We ran PBE+D3(BJ) on trigonal Zn2SbI (No. 156) and found that its E_f is -0.18 eV per atom.
We ran TPSS on TaNbO4 (Cmmm) (remark: doubtful: it includes the strain energy of another functional's geometry) and found that its E_f is -2.57 eV per atom.
We ran TPSS on orthorhombic Ge3Si2C (No. 44) and found that its electronic density of states near the Fermi level (within about 0.2 eV) is 0.060 states/eV per atom.
We ran SevenNet-0 (machine-learned potential) on Sr2NbSnO6 (P4/mmm) and found that its volume per atom is 14.0 A^3/atom.
When Pt6Ge2Si (P-6) (-1.6% biaxial strain in the (11-20) plane) is calculated with DFT-r2SCAN, the unit cell dimension c is 3.526 Å, the volumetric mass density is 16.34 g/cm³, the mean nearest-neighbour distance is 2.454 Å, the smallest first-neighbour distance of platinum is 2.375 Å, the maximum distance from Pt to its first-shell neighbors is 2.996 Å and the ε_zz (z normal to the (11-20) plane) is 3.068 %.
When zinc-blende SiGe (+1.6% equibiaxial strain in (110), other strain components zero) is calculated with DFT-PBE, the calculated E_gap is 0.50 eV. When Si0.5Ge0.5 (alloy, amorphous) is measured, the optical gap is 1.45 eV (film, hydrogenated a-Si,Ge:H, about 50 at.% Ge, glow discharge, Tauc plot).
We ran DFT-PBE on Mg5ZnO6 (C2/m) (+2% biaxial strain in the (001) plane, other dimensions held) and found that its mean nearest-neighbour distance is 2.132 Å, its smallest first-neighbour distance of oxygen is 2.120 Å and its maximum distance from O to its first-shell neighbors is 2.205 Å.
When monoclinic CdSnCl4 (No. 12) is calculated with rev-vdW-DF2, the E_f is -1.17 eV per atom.